Within r2SCAN+rVV10, a gain peak (mostly the N-C stretch of CH3 bonded to N; the lower in wavenumber of 2 such) in the infrared difference spectrum (after less before, reacting groups only, field normal to the surface, 20 cm-1 line width) of the step O-H* + Hf(NEtMe)4 → O-Hf(NEtMe)3* + HNEtMe on amorphous SiO$_{2}$ slab bearing 4.1 OH per square nanometer of surface (1.5 nm² cell) (remark: not checked against measurements; one small patch, and a learned potential made the glass; the product may have lower forms) is found to have an infrared intensity gained (per cell, as that of one line of the same height) of 26 km/mol.